DFT results

Formula	Space group	Case	Functional	Result
La₂AgMg	Amm2	keeping the Sr₂AgMg lattice	PBEsol+SOC	density of states N(E) averaged over approximately EF ± 0.2 eV 1.813 states/eV per atom
CoMoN₂	P6₃mc	-	r2SCAN	density of states N(E) averaged over approximately EF ± 0.2 eV 0.284 states/eV per atom; spin polarisation of the electronic states near the Fermi level -47.39 %; largest local spin magnetic moment μ_spin 2.210 μ_B
Ag₂MgGeTe₄	I4̄2m	keeping the K₂MgGeTe₄ lattice	SCAN	density of states N(E) averaged over approximately EF ± 0.2 eV 0.057 states/eV per atom
Cu₃AsS₄	P4̄3m	(001) in-plane biaxial strain of +0.8%	rMS-RPBEl	density of states N(E) averaged over approximately EF ± 0.2 eV 0.322 states/eV per atom; strain energy Es 0.455 meV atom⁻¹; half-trace of the in-plane stress tensor (compression negative) 0.837 GPa
ordered Hf₀.₅Ti₀.₅Ni₃	Cmmm	-	PBEsol	density of states N(E) averaged over approximately EF ± 0.2 eV 0.783 states/eV per atom; Hill-averaged shear modulus GH 85.24 GPa; Hill-averaged Young's modulus 224.5 GPa; Poisson's ratio νH in the Hill approximation 0.317; longitudinal sound velocity vl (polycrystalline) 5.624 km/s; aggregate shear-wave velocity VS 2.912 km/s
Cu2P	Fm-3m	-	HSE06	density of states N(E) averaged over approximately EF ± 0.2 eV 0.327 states/eV per atom; mean Fermi velocity ⟨vF⟩ 9.272 10⁵ m/s
NbNi₂	Immm	-	PBEsol	density of states N(E) averaged over approximately EF ± 0.2 eV 0.728 states/eV per atom; mean Fermi velocity ⟨vF⟩ 3.863 10⁵ m/s
Mo₂Cr₃Fe	R3̄m	-3% uniaxial deformation along [112̄0]	PBEsol	density of states N(E) averaged over approximately EF ± 0.2 eV 1.391 states/eV per atom; strain energy Es 10.19 meV atom⁻¹; uniaxial stress σ (positive in tension) -9.010 GPa